Within LAK with a full core hole on r2SCAN geometries, an O atom (neighbours Ga at 1.84 Å (which has 4 O), In at 2.11 Å (5 O), In at 2.14 Å (5 O)) in glassy InGaZnO₄ (defect-free, quenched sample 3, 1 eV broadening, energy scale calibrated to ZnO's measured peak) (remark: not checked against measurements; a learned potential made the glass) is found to have an oxygen K-edge photoabsorption cross section at peak 1 of 3 of 0.68 Mb, an O K-edge XAS peak cross-section (peak 2 of 3) of 0.86 Mb and an absolute height of the 3rd of 3 oxygen K-edge absorption peaks of 0.47 Mb.